Simulation summary

[r2SCAN+U] Sr3V5O12 [Ia-3d, #230]: crystallographic density Dx = 4.57 g/cm^3, E_compound − E_competing phases = 32 meV atom⁻¹
[r2SCAN+rVV10] La2ZnBi4 [P-4m2], (101) surface: surface energy σ = 0.86 J/m²
[DFT-HSE06] InTaO4 [Cmcm, #63]: calculated band gap Eg = 4.69 eV
[DFT-HSE06] CsPaO3 [Pm-3m, #221]: calculated smallest direct gap = 4.95 eV
[DFT-PBEsol] (010) Sc2Co3Ge5 surface [Cmc21, #36], no spin: WF = 4.52 eV
[r2SCAN+rVV10] Sc8Te [I4/mmm]: mean atomic volume = 23.8 Å³/atom
[DFT-r2SCAN] Tb3GaO6 [Cmc21, #36]: crystallographic density Dx = 7.95 g/cm^3, E_compound − E_competing phases = -6 meV atom⁻¹
[DD-r2SCANH with spin-orbit coupling] CaGe4O9 [C2, #5]: difference between the lowest direct and fundamental band gaps (E_dir − Eg) in DD-r2SCANH = 0.00 eV